Calculated properties

* HfZrSe2Te2, sheet: GGA-PBEsol length of lattice vector a 3.802 angstrom, b lattice parameter 6.589 angstrom, nearest-neighbor distance averaged over all atoms 2.722 angstrom, z_max − z_min of the atomic positions 3.363 angstrom, mean interatomic distance between zirconium and its 6 nearest neighbouring atoms 2.777 angstrom
* chromium silicon tritelluride, neutral silicon-on-chromium antisite defect (SiCr) in a sheet, supercell size: 30 atoms: DFT-LDA work function φ 4.77 eV
* Ge2SSnTe2 (Cm), (010) slab, 4.2 Å thin film: DFT-LDA E_vac − E_CBM 4.09 eV
* WMo6 (C2/m), (110) surface, 13.0 Å film: GGA-PBE nearest-neighbor distance averaged over all atoms 2.645 angstrom, film thickness measured between the outermost atomic centers 12.01 angstrom, shortest interatomic contact 2.530 angstrom
* SrNbO3 (R-3m): GGA-PBE density of states N(E) averaged over approximately EF ± 0.4 eV 0.236 states/eV per atom
* Ge3PbSe4 (I4/mmm): rev-vdW-DF2 atomic volume 24.2 Å^3/atom
* ordered Na0.5Li0.5AlSe2 (C2221), neutral interstitial fluorine (F_i), supercell size: 32 atoms: GGA-PBEsol net spin magnetic moment per cell 0.989 Bohr magnetons, largest local spin magnetic moment μ_spin 0.186 Bohr magnetons
* CGeSn2 (Pmn21), (100) slab, 5.8 Å thin film: DFT-LDA (remark: doubtful: it includes the strain energy of another functional's geometry) specific surface energy 1.06 J/m²
* BrIMg, tellurium atom occupying an iodine lattice site (TeI) in a sheet, on 1 of 12 sublattice sites: revPBE+D3(BJ) calculated maximum gap around the Fermi energy 3.307 eV, calculated highest occupied to lowest unoccupied eigenvalue gap 0.000 eV
* MoSeTe (R3m): PBE+D3(BJ) formation energy per atom -0.45 eV/atom
* ordered GaSb0.75P0.25 (P-43m): DFT-LDA density of states N(E) averaged over approximately EF ± 0.4 eV 0.056 states/eV per atom, max. Γ phonon freq. (computed cell) 316.8 cm⁻¹
* As2CrMn (Pmc21), (010) slab, 18.2 Å thin film: GGA-PBEsol nearest-neighbor distance averaged over all atoms 2.351 angstrom, film thickness measured between the outermost atomic centers 17.22 angstrom, shortest interatomic contact 2.309 angstrom